According to DFT-HSE06, ZnBe4S5 [P3m1] has a calculated smallest direct gap of 4.82 eV, a ρ of 2.83 g/cm³ and a decomposition energy ΔE_d (compound minus competing phases) of 41 meV atom⁻¹.
According to DFT-HSE06, AgBiSCl2 [Cmcm, No. 63] has a calculated smallest direct gap of 2.01 eV.
According to r2SCANh, FeCrO3(PO4) [P1, No. 1] has a calculated smallest direct gap of 2.90 eV and a ρ of 3.36 g/cm³.
According to DFT-HSE06, scheelite-type hafnium(IV) silicate has a calculated smallest direct gap of 6.88 eV, a ρ of 7.73 g/cm³ and a decomposition energy ΔE_d (compound minus competing phases) of 79 meV atom⁻¹. In the lab, it shows a density of 7.76 g/cm³ (scheelite type).